Simulation summary

When the reaction Mo(C6H6)2 → C12H11Mo* + H* (by C-H scission) at a full inhibitor layer of acetylacetone (enol) (bound by Hacac → C5H7O2* + ½ H2; 3.3 per nm²) on bare molybdenum(110) (slab cell with a surface area of 1.54 nm²) is calculated with r2SCAN+rVV10 (remark: a spectator ligand has slipped on or left its metal), the Bader partial charge on the reacting Mo atom in the transition-state structure is 0.28 e, the Bader partial charge on the reacting C atom in the transition-state structure is -0.35 e and the Bader partial charge on the reacting H atom in the transition-state structure is -0.12 e. We ran r2SCAN+rVV10 on the reaction Mo(CO)6 → Mo(CO)5* + CO* at a full inhibitor layer of 1,2,4-triazole (bound by triazole → C2H3N3*; 2.7 per nm²), less one molecule per cell, on bare W(110) (1.48 nm² cell) (remark: an unconfirmed saddle) and found that its Bader partial charge on the reacting Mo atom in the transition-state structure is 1.28 e and its Bader partial charge on the reacting C atom in the transition-state structure is 0.44 e.